Simulation summary

Crystal & Symmetry & System & Functional & Result \\
\hline
HfZrN2 & P-6m2 & -3% uniaxial strain along [0001], other dimensions held & PET-MAD-S 1.6 (machine-learned potential) & elastic strain energy 17.40 meV per atom; stress along the uniaxial loading direction (positive for tension) -16.26 GPa \\
K2Si4O9 & No. 2 & uniaxial strain ∥ [100]: -1.6% & PBEsol & elastic strain energy 0.962 meV per atom; stress along the uniaxial loading direction (positive for tension) -0.930 GPa \\
Cu2AlGaO4 & No. 44 & under biaxial strain of +1% in the (001) plane, other dimensions fixed & PBEsol & elastic strain energy 2.900 meV per atom; half-trace of the in-plane stress tensor (compression negative) 4.761 GPa \\
Ti3Pt & Pm-3n & -1.5% uniaxial strain along [111] & PET-OMat-S (machine-learned potential) & elastic strain energy 1.777 meV per atom; stress along the uniaxial loading direction (positive for tension) -2.305 GPa \\
La2NiIn5Ga5 & No. 119 & under biaxial strain of +1.6% in the (001) plane & SevenNet-0 (machine-learned potential) & elastic strain energy 2.350 meV per atom; half-trace of the in-plane stress tensor (compression negative) 0.988 GPa \\
Mo4GaSe8 & No. 216 & under biaxial strain of +0.8% in the (001) plane & PBEsol & elastic strain energy 0.984 meV per atom; half-trace of the in-plane stress tensor (compression negative) 1.118 GPa \\
Sn2S3Se & - & sheet, +6% uniaxial strain along a shortest lattice vector & PBEsol & elastic strain energy 24.64 meV per atom; uniaxial stress as force per unit width (positive for tension) 3.146 N/m \\
EuBaHfTiO6 & F-43m & -1% biaxial strain in the (001) plane & CHGNet 0.3.0+D3(BJ) (machine-learned potential) & elastic strain energy 2.635 meV per atom; half-trace of the in-plane stress tensor (compression negative) -3.281 GPa \\
Ba2SnTiO6 & No. 123 & under biaxial strain of -0.5% in the (110) plane & PBEsol & elastic strain energy 0.841 meV per atom; half-trace of the in-plane stress tensor (compression negative) -1.757 GPa \\
HfSiO4 & No. 3 & uniaxial strain ∥ [010]: -0.75% & PBEsol & elastic strain energy 0.204 meV per atom; stress along the uniaxial loading direction (positive for tension) -0.414 GPa \\
Chevrel phase Mo6CaS8 & - & uniaxial strain ∥ [0001]: -0.8% & PET-OMat-S (machine-learned potential) & elastic strain energy 0.395 meV per atom; stress along the uniaxial loading direction (positive for tension) -1.010 GPa \\
Pb2HfZrO6 & P4mm & +0.8% biaxial strain in the (110) plane & SevenNet-l3i5+D3(BJ) (machine-learned potential) & elastic strain energy 1.473 meV per atom; half-trace of the in-plane stress tensor (compression negative) 1.972 GPa \\
Mn3Co3Ga2N2 & No. 47 & under biaxial strain of -1% in the (100) plane & PET-OMat-S (machine-learned potential) & elastic strain energy 2.412 meV per atom; half-trace of the in-plane stress tensor (compression negative) -3.621 GPa \\
Ge2Si3 & No. 160 & under biaxial strain of -2.4% in the (0001) plane & MACE-MPA-0 (machine-learned potential) & elastic strain energy 14.79 meV per atom; half-trace of the in-plane stress tensor (compression negative) -4.752 GPa \\
α-AuO2F6 & - & uniaxial strain ∥ [100]: -2% & r²SCAN+D3(BJ) & elastic strain energy 0.906 meV per atom; stress along the uniaxial loading direction (positive for tension) -0.661 GPa \\
HfZrGe2O8 & No. 3 & applied [010]–[001] shear of +2.25% & PBEsol & elastic strain energy 0.550 meV per atom; shear stress σ_s 0.724 GPa \\